Q: What does HSE give for indium-site calcium in cubic indium germanate (In₂Ge₂O₇) (space group Fd3̄m) (1 in 8)?
A: The net spin magnetic moment per cell is 1 μ_B.

Task: estimate the PET-MAD-S 1.6 (machine-learned potential) result for lead-site antimony (site 3 of 5) in monoclinic Pb₅SnS₂Te₄ (space group Pm) (1 in 10).
Answer: substitution energy E_sub 1.43 eV

Task: estimate the r²SCAN result for a neutral iridium vacancy (site 3 of 3) in orthorhombic Ta₃Ir₅ (space group Cmmm) (32-atom cell).
Answer: mean radial shift ⟨Δr⟩ of the defect's first neighbours (negative if inward) -0.026 angstrom and largest displacement of a host atom 0.208 angstrom

Q: What does PET-MAD-S 1.6 (machine-learned potential) give for hexagonal YAgAl (space group P6̄2m)?
A: The elastic stiffness coefficient c44 is 52.09 GPa, the ν (Hill average) is 0.275, the longitudinal sound velocity vl (polycrystalline) is 4.697 km s⁻¹, the transverse wave speed cT in a polycrystalline solid is 2.618 km s⁻¹ and the Debye temperature derived from elastic moduli is 312.6 K.

Q: What does GGA-PBEsol give for nitrogen-site oxygen in trigonal OsCd₂C₆N₆ (space group P3̄1m) (1 in 18)?
A: The substitution energy E_sub is -0.51 eV.

Q: What does LDA give for uranium-site hafnium in tetragonal UCu₂Ge₂ (space group I4/mmm) (1 in 5) (remark: doubtful: it includes the strain energy of another functional's geometry)?
A: The substitution energy E_sub is -0.49 eV.

Q: What does HSE give for oxygen-site phosphorus (2-fold site) in hexagonal lithium potassium sulfate (1 in 24) (remark: doubtful: it includes the strain energy of another functional's geometry)?
A: The substitution energy E_sub is 5.96 eV.

Q: What does PET-OMat-S (machine-learned potential) give for monoclinic Rh₂In₅ (space group C2/m)?
A: The bulk modulus B is 84 GPa.

Q: What does r²SCAN give for trigonal SrFe₂O₆ (space group P3̄1m)?
A: The density is 4.388 g/cm3, the mean NN distance is 1.915 angstrom, the lattice parameter a is 4.879 angstrom, the length of lattice vector c is 5.420 angstrom and the average nearest-neighbor distance around Fe (CN = 6) is 1.842 angstrom.

Q: What does MACE-MPA-0 (machine-learned potential) give for Zn substituting for In (site 2 of 2) in In3Ga5Sb8 (space group P-4m2) (1 in 6)?
A: The substitution energy E_sub is 0.05 eV.

Q: What does HSE give for a neutral germanium-on-gallium antisite defect (4-fold site) in orthorhombic Sr₂Zn₄Ga₃Ge (space group C222) (30-atom cell, from the pure elements) (remark: doubtful: it includes the strain energy of another functional's geometry)?
A: The formation energy E_f is 0.08 eV.

Q: What does vdW-DF3-opt1 give for sulfur-site chlorine (site 1 of 3) in a sheet of TaWS₃Se (1 in 18)?
A: The density of electronic states g(E) within roughly 0.4 eV on either side of the Fermi level is 0.374 states/eV per atom.

Task: estimate the EAM (force field) result for monoclinic Ta₃Mo (space group P2₁/m).
Answer: volume 17.4 Å^3/atom

Q: What does HSE06+D3(BJ) give for a sheet of SnZnSe2 (space group P63mc) (2 layers) (remark: doubtful)?
A: The ionization potential is 6.70 eV.

Task: estimate the optPBE-vdW result for a (100) slab of tetragonal NbVO₅ (space group P4/nmm) (16.9 Å film).
Answer: ionization potential 7.58 eV

Q: What does r²SCAN give for a neutral nickel-on-copper antisite defect (site 2 of 2) in tetragonal Sc₄NiCu₃ (space group P4/mmm) (32-atom cell)?
A: The density of electronic states g(E) within roughly 0.4 eV on either side of the Fermi level is 0.700 states/eV per atom.

Q: What does PET-OMat-S (machine-learned potential) give for trigonal Mn₉SiGe₂ (space group P3̄m1)?
A: The formation energy per atom is -0.19 eV/atom.

Q: What does HSE give for a (001) slab of orthorhombic RbNa₂AuO₂ (space group Pnnm) (10.1 Å film)?
A: The surface energy σ is 0.58 J/m2.

Task: estimate the MN12-SX result for a neutral sulfur vacancy (site 2 of 3) in triclinic Pb₂Cd₂S₃Te (space group P1) (32-atom cell).
Answer: computed highest occupied to lowest unoccupied eigenvalue gap 0.655 eV

Q: What does HSE give for a (001) slab of orthorhombic sodium bifluoride (NaHF₂) (space group Pnnm) (10.3 Å film)?
A: The ionization potential is 9.75 eV.

Q: What does GGA-PBEsol give for ScSn3 (space group P63/mmc)?
A: The density of electronic states g(E) within roughly 0.4 eV on either side of the Fermi level is 0.590 states/eV per atom.

Q: What does rev-vdW-DF2 give for a (110) slab of cubic TiIrPdCu (space group F4̄3m) (6.4 Å film)?
A: The density of electronic states g(E) within roughly 0.2 eV on either side of the Fermi level is 0.545 states/eV per atom.

Q: What does LDA give for Ni7SiAl8 (space group I4/mmm) (close pair) (remark: doubtful: it includes the strain energy of another functional's geometry)?
A: The pair interaction energy E_int (negative values indicate attraction) is 0.082 eV.

Q: What does r²SCAN+rVV10 give for molybdenum-site manganese in hexagonal RbMo₃S₃ (space group P6₃/m) (16.7% Mn) (remark: doubtful: the moment doesn't fit the electron count, so bands are partly filled on this k-mesh)?
A: The net spin magnetic moment per cell is 1.333 μ_B and the largest local spin magnetic moment μ_spin is 2.600 μ_B.